Calculated properties

r2SCAN+D3(BJ)-ATM run on Cd2P2O7 in P-1, neutral O vacancy (site 5 of 7), 44-atom cell, from the pure elements finished: defect formation enthalpy ΔH_f = 4.59 eV